| Crystal | System | Functional | Remark | Result |
|---|---|---|---|---|
| cyclo[CH2CH2CH2CHCHCH] adsorbed on Si/Ti-terminated C54-TiSi2(131) (axes a < b < c) | - | rev-vdW-DF2 | this method missed its lab check | E_f (vs. CH4(g), H2(g)) 4.40 eV |
| substitutional fluorine impurity (F_O) in an amorphous oxide of Ga and Zn in the atomic ratio 1:2 | threefold O site in the pristine host with Ga at 1.77 Å and Zn at 1.90 and 1.96 Å, EF = EC, ½F2 and ½O2 as references | DD-PBE0 | a learned potential made the glass; not checked against measurements; one site in one model | E_f (q = +1) -0.01 eV |
| near-interface H interstitial at Si3N4 on GaN(1-100) | 0.8 Å into the amorphous Si3N4 from interface 2, bonded to 1 N at charge +1, bonded to 1 Ga + 1 Si at charge -1, Fermi level at the VBM of GaN, against H2 molecules | HSE | one site in one model; not checked against measurements | E_f (q = +1) -2.70 eV; E_f (q = 0) 2.43 eV; E_f (q = -1) 4.13 eV |
| CH3C(C)OH adsorbed on Ir(100) | - | r2SCAN+rVV10//rev-vdW-DF2 | the same calculation in rev-vdW-DF2 missed its lab check | formation energy referenced to gas-phase CH4, H2O and H2 2.13 eV |
| atomic H adsorbed on Si-terminated NiSi2(111) precovered with 7.8 H per nm² | 1.15 nm² cell | rev-vdW-DF2 | this method missed its lab check on clean surfaces | formation energy w.r.t. H2 gas 0.09 eV; adsorption energy penalty vs. the clean surface (positive = weaker binding) 0.37 eV |
| atomic C adsorbed on Si-terminated HfSi(210) (axes b < c < a) | - | optB88-vdW//rev-vdW-DF2 | the same calculation in rev-vdW-DF2 missed its lab check; the surface itself rearranges | E_f (vs. CH4(g), H2(g)) 2.00 eV |
| Al(C2H5)(dmap) adsorbed on Al-terminated Ni2Al3(10-11) | dmap: 1-dimethylamino-2-propoxide | optB88-vdW//rev-vdW-DF2 | the same calculation in rev-vdW-DF2 missed its lab check | formation energy relative to Al(s), CH4(g), H2O(g), NH3(g) and H2(g) 2.36 eV |
| Me-amd adsorbed on Co(0001) | Me-amd: N,N'-dimethylacetamidinate | rev-vdW-DF2 | this method missed its lab check | formation energy referenced to gas-phase CH4, NH3 and H2 3.15 eV |
| Hf_Si close to the HfO2–Si(001) interface | 1.3 Å into the Si from interface 2, the lower (001) face of Si against HfO2, at a site bonded to 4 Si, Fermi level at the VBM of Si, against hcp Hf and Si | r²SCAN | one site in one model; includes a wider rearrangement of the stack; not checked against measurements | E_f (q = 0) 1.86 eV; E_f (q = -1) 2.72 eV; E_f (q = -2) 3.56 eV |
| N on O's site in amorphous In-Zn oxide (In:Zn = 1:5) | at an O site originally bonded to Zn at 2.08 Å, Zn at 2.08 Å, In at 2.20 Å, In at 2.31 Å, Fermi level at the conduction band minimum, against ½N2 and ½O2 | r²SCAN | a learned potential made the glass; not checked against measurements, and a related check on crystals missed; one site in one model; includes a lasting rearrangement of the glass | E_f (q = +1) 4.96 eV |
| Al(CH3)2 adsorbed on Al-terminated RuAl(100) precovered with 1.9 dmbd per nm² | 1.61 nm² cell, dmbd: 2,3-dimethylbutadiene | r2SCAN+rVV10//rev-vdW-DF2 | the same calculation in rev-vdW-DF2 missed its lab check on clean surfaces; the program warned about an electronic state | formation energy E_f with respect to solid aluminum and gaseous CH4 and H2 0.53 eV |
| O_i near the SiO2/Si0.5Ge0.5(001) interface, Si0.5Ge0.5 coherently strained to Si | 1.9 Å into the amorphous SiO2 from interface 1, bonded to 2 Si at charge 0, Fermi level at the VBM of Si0.5Ge0.5, against O2 molecules | HSE | one site in one model; not checked against measurements | E_f (q = 0) -4.40 eV |
| gallium vacancy in the vicinity of the interface between a pseudomorphic Al0.5Ga0.5N layer and GaN(0001) | depth 6.2 Å in GaN, interface 1, Ga-polar (0001) surface of GaN facing Al0.5Ga0.5N, 4 N first neighbours, Fermi level at GaN VBM, relative to α-Ga | HISS | one site in one model; the defect moves or rebonds away from this site; a hybrid's energy for a metal is a doubtful reference; not checked against measurements | E_f (q = +4) 4.42 eV; E_f (q = +3) 4.96 eV; E_f (q = +2) 6.35 eV |
| hydrogen-occupied oxygen vacancy (one H) in a-In-Sn-Zn-O, metal atomic ratio In:Sn:Zn = 4:1:1 | averaged across sites, EF at the CBM, relative to half the O2 and half the H2 energies | HSE | a learned potential made the glass; not checked against measurements; some of its traps are shallow in r2SCAN, and may ionise in a larger cell; at some sites another trap is over 1 eV lower | E_f (q = -1) 4.75 eV |
| interstitial hydrogen near the 4H-SiC(0001)/Al2O3 interface | 2.4 Å into the amorphous Al2O3 from interface 2, the C face, (000-1), of 4H-SiC against Al2O3, bonded to 1 O at charge +1, bonded to 2 Al at charge -1, Fermi level at the VBM of 4H-SiC, against H2 molecules | HSE | one site in one model; its depth differs with its charge; not checked against measurements | E_f (q = +1) -1.46 eV; E_f (q = -1) 2.11 eV |
| atomic H adsorbed on Ni-terminated δ-Ni2Si(100) (axes b < a < c) precovered with 7.6 H per nm² | 1.05 nm² of surface per periodic cell | r2SCAN+rVV10//rev-vdW-DF2 | the same calculation in rev-vdW-DF2 missed its lab check on clean surfaces | formation energy w.r.t. H2 gas -0.24 eV; adsorption energy penalty vs. the clean surface (positive = weaker binding) 0.11 eV |
| atomic O adsorbed on Ru(10-15) precovered with 1.2 dmpd per nm² | 1.69 nm² cell, dmpd: 2,4-dimethylpentadienyl | optB88-vdW//rev-vdW-DF2 | the same calculation in rev-vdW-DF2 missed its lab check on clean surfaces | E_f (vs. H2O(g), H2(g)) -0.86 eV |
| interstitial O near the interfaces of the Hf0.5Zr0.5O2/SiO2 stack on Si(001) | 1.9 Å into the amorphous Hf0.5Zr0.5O2 from interface 2, the first interface of SiO2 with Hf0.5Zr0.5O2, bonded to 2 Hf + 1 O at charge 0, bonded to 2 Hf + 1 Zr at charge -2, Fermi level at the VBM of Si, against O2 molecules | HSE | one site in one model; not checked against measurements | E_f (q = 0) 0.35 eV; E_f (q = -2) -2.26 eV |
| CHCHCC adsorbed on the Rh(100) surface | - | rev-vdW-DF2 | this method missed its lab check | E_f (vs. CH4(g), H2(g)) 3.88 eV |
| interstitial hydrogen in amorphous aluminum tin zinc oxide (Al:Sn:Zn = 1:2:4) | averaged over sites, EF = CBM, ½H2 reference | r²SCAN | a learned potential made the glass; not checked against measurements; some of its traps are shallow in r2SCAN, and may ionise in a larger cell | E_f (q = -1) 0.25 eV |
| tungsten on the hafnium site near the a-HfO2/1L-WSe2 interface | 2.7 Å into the amorphous HfO2 from interface 1, at a site bonded to 7 O, Fermi level at the VBM of monolayer WSe2, against bcc W and hcp Hf | r2SCAN+rVV10 | one site in one model; includes a wider rearrangement of the stack; not converged with the cell's size; not checked against measurements | E_f (q = -1) 8.41 eV |
| Ti_Si close to the Si4O5N2–Si(001) interface | 1.5 Å into the amorphous Si4O5N2 from interface 2, at a site bonded to 1 N + 3 O, Fermi level at the VBM of Si, against hcp Ti and Si | HISS | one site in one model; a hybrid's energy for a metal is a doubtful reference; not checked against measurements | E_f (q = 0) -0.13 eV; E_f (q = -1) 1.72 eV |
| a Si vacancy near the interface of Si3N4 on Si(001) | 1.2 Å into the Si from interface 1, at a site bonded to 2 N + 2 Si, Fermi level at the VBM of Si, against Si | HSE | one site in one model; the defect moves or rebonds away from this site; includes a wider rearrangement of the stack; its rebonding leaves an atom further out short of a bond; not checked against measurements | E_f (q = 0) 1.74 eV; E_f (q = -1) 2.73 eV; E_f (q = -2) 4.30 eV |
| substitutional fluorine impurity (F_O) in an amorphous oxide of In and Ga in the atomic ratio 1:2 | for EF at the conduction band minimum and ½F2 and ½O2 reservoirs, at the oxygen site formerly bound to gallium at 1.87, 1.88 and 2.04 Å | HSE | a learned potential made the glass; not checked against measurements; one site in one model; includes a lasting rearrangement of the glass | E_f (q = +1) -0.18 eV |
| SiH2I on Si-terminated NbSi2(10-12) with 7.8 preadsorbed CH3O per nm² | 1.53 nm² of surface per periodic cell | rev-vdW-DF2 | this method missed its lab check on clean surfaces; the surface itself rearranges; the layer rearranges into a higher form than its reference, and a lower one may exist; an adsorbed state may be short-lived | formation energy referenced to gas-phase SiH4, HI and H2 -0.27 eV |
| Al(CH3)2 adsorbed on Al-terminated θ-CuAl2(001) precovered with 2.2 dmap per nm² | 1.83 nm² cell, dmap: 1-dimethylamino-2-propoxide | r2SCAN+rVV10//rev-vdW-DF2 | the same calculation in rev-vdW-DF2 missed its lab check on clean surfaces; the surface itself rearranges | formation energy E_f with respect to solid aluminum and gaseous CH4 and H2 0.94 eV |
| Hf(CH3)(NH2)Cp2 adsorbed on Hf/N-terminated HfN(100) | - | rev-vdW-DF2 | this method missed its lab check | E_f (vs. Hf(s), CH4(g), NH3(g), H2(g)) 7.58 eV |
| CH2CHCO adsorbed on the Ni(111) surface | - | RPBE//rev-vdW-DF2 | the same calculation in rev-vdW-DF2 missed its lab check | formation energy referenced to gas-phase CH4, H2O and H2 4.79 eV |
| hydrogen adatom on C6H6-precovered molybdenum (321) (1.8 × 10¹⁴ C6H6 per cm²) | 1.67 nm² of surface per periodic cell | rev-vdW-DF2 | this method missed its lab check on clean surfaces | formation energy w.r.t. H2 gas -0.73 eV |
| an As vacancy near the interface of pseudomorphic In0.5Al0.5As on In0.5Ga0.5As(001) | 0.7 Å into the In0.5Ga0.5As from interface 1, at a site bonded to 1 Al + 1 Ga + 2 In, Fermi level at the VBM of In0.5Ga0.5As, against grey As | HISS | one site in one model; the defect moves or rebonds away from this site; not converged with the cell's size; not checked against measurements | E_f (q = -3) 7.24 eV |
| V_O in a-In-Sn-O (In:Sn = 5:1) | averaged over sites, EF = CBM, ½O2 reference | HSE06 (relaxed in HSE06) | a learned potential made the glass; not checked against measurements | E_f (q = +2) 1.62 eV |
| CH3N(CH)CH3 on Al-terminated ZrAl3(110) with the ZrAl₃-type (D0₂₃) structure | - | rev-vdW-DF2 | this method missed its lab check | formation energy referenced to gas-phase CH4, NH3 and H2 2.67 eV |